Calculated properties

LaOBiS2 (P4/nmm), sheet, 2 layers
functional: r2SCAN+D3(BJ)
ionization energy: 5.3 eV

In2GaPAs2 (P3m1), (11-20) surface, 6.2 Å film
functional: LDA
ionization energy: 5.2 eV

w-BN, (10-10) facet, slab thickness = 6.6 Å
functional: revTPSS
ionization energy: 5.8 eV

tetragonal γ-AlLiO<sub>2</sub>, (0 0 1) facet, slab thickness = 7.8 Å
functional: PBEsol
ionization energy: 6.3 eV